- CoMoNb6 (No. 139): DFT (r2SCAN) Im ε_inter at ħω = 0.5 eV 99, Im ε_inter at ħω = 0.75 eV 77, Im ε_inter at ħω = 1 eV 59, Im ε_inter at ħω = 1.25 eV 45, Im ε_inter at ħω = 1.5 eV 37, Im ε_inter at ħω = 2 eV 29
- Ga2RhY (No. 63): DFT (r2SCAN) Im ε_inter at ħω = 0.5 eV 45, Im ε_inter at ħω = 0.75 eV 39, Im ε_inter at ħω = 1 eV 26, Im ε_inter at ħω = 1.25 eV 18, Im ε_inter at ħω = 1.5 eV 16, Im ε_inter at ħω = 2 eV 17
- Bi2Sn2PtSe2 (No. 12): r²SCAN+rVV10 Im ε_inter at ħω = 3 eV 18, Im ε_inter at ħω = 5 eV 6.5
- MgSc2 (No. 164): DFT (r2SCAN) Im ε_inter at ħω = 3 eV 8.5, Im ε_inter at ħω = 5 eV 5.9